DFT results

| formula | system | functional | remark | result |
|---|---|---|---|---|
| CH₃C-covered Si-terminated tetragonal WSi₂(112) | 1.24 nm² cell | optB88-vdW//rev-vdW-DF2 | not checked against measurements; the surface itself rearranges; a forced packing, past saturation | average formation energy per adsorbate with respect to CH₄ and H₂ gases, 9.6 adsorbates/nm² 2.27 eV |
| adlayer of Me-amd on Sc/Si-terminated ScSi(010) (axes c < a < b) | 1.16 nm² cell, Me-amd: N,N'-dimethylacetamidinate | optB88-vdW//rev-vdW-DF2 | not checked against measurements | adlayer energy of formation normalized per adsorbate, 0.9 adsorbates per nm², reference gases CH₄, NH₃ and H₂ 1.77 eV; adlayer energy of formation normalized per adsorbate, 1.7 adsorbates per nm², reference gases CH₄, NH₃ and H₂ 1.66 eV; adlayer energy of formation normalized per adsorbate, 2.6 adsorbates per nm², reference gases CH₄, NH₃ and H₂ 1.64 eV; adlayer energy of formation normalized per adsorbate, 3.4 adsorbates per nm², reference gases CH₄, NH₃ and H₂ 1.62 eV |
| adlayer of EtCp on Ir(111) | 1.03 nm² cell | r2SCAN+rVV10//rev-vdW-DF2 | not checked against measurements; a forced packing, past saturation | average formation energy per adsorbate with respect to CH₄ and H₂ gases, 3.9 adsorbates/nm² 6.57 eV |
| adlayer of Me-amd on Si-terminated CoSi2(111) | 1.49 nm² cell, Me-amd: N,N'-dimethylacetamidinate | RPBE//rev-vdW-DF2 | not checked against measurements | adlayer energy of formation normalized per adsorbate, 0.7 adsorbates per nm², reference gases CH₄, NH₃ and H₂ 4.96 eV; adlayer energy of formation normalized per adsorbate, 1.3 adsorbates per nm², reference gases CH₄, NH₃ and H₂ 5.24 eV; adlayer energy of formation normalized per adsorbate, 2.0 adsorbates per nm², reference gases CH₄, NH₃ and H₂ 5.38 eV; adlayer energy of formation normalized per adsorbate, 2.7 adsorbates per nm², reference gases CH₄, NH₃ and H₂ 5.55 eV; adlayer energy of formation normalized per adsorbate, 3.4 adsorbates per nm², reference gases CH₄, NH₃ and H₂ 5.83 eV |
| Si-terminated ZrSi₂(021) surface with an adsorbed NH layer (lattice constants c < a < b) | 0.92 nm² cell | rev-vdW-DF2 | not checked against measurements; the surface itself rearranges; at best metastable in rev-vdW-DF2 | average formation energy per adsorbate with respect to NH₃ and H₂ gases, 18.6 adsorbates/nm² -0.13 eV |
| N/IrAl(110) adlayer system with atomic N on the mixed Al/Ir termination | 1.02 nm² cell | RPBE//rev-vdW-DF2 | not checked against measurements; the surface itself rearranges | E_form per adsorbate (mean, 5.9 nm⁻², N₂(g) reference) 0.69 eV; E_form per adsorbate (mean, 11.7 nm⁻², N₂(g) reference) 0.83 eV |
| an adlayer of atomic F on Si-terminated TiSi(210) (axes b < c < a) | 0.97 nm² cell | rev-vdW-DF2 | not checked against measurements; the surface itself rearranges | E_form per adsorbate (mean, 16.4 nm⁻², F₂(g) reference) -3.74 eV |
| an adlayer of atomic I on Al/Sc-terminated Al3Sc(111) | 1.16 nm² cell | r2SCAN+rVV10//rev-vdW-DF2 | not checked against measurements | E_form per adsorbate (mean, 0.9 nm⁻², I2(g) reference) -2.05 eV; E_form per adsorbate (mean, 1.7 nm⁻², I2(g) reference) -2.06 eV; E_form per adsorbate (mean, 2.6 nm⁻², I2(g) reference) -2.04 eV; E_form per adsorbate (mean, 3.4 nm⁻², I2(g) reference) -2.02 eV; E_form per adsorbate (mean, 4.3 nm⁻², I2(g) reference) -1.96 eV; E_form per adsorbate (mean, 5.2 nm⁻², I2(g) reference) -1.91 eV |